Simulation summary

- rhombohedral Zr$_{2}$BiSb (R3m), uniaxially strained by -1.5% along [0001]: r²SCAN cell volume per atom 26 Å³/atom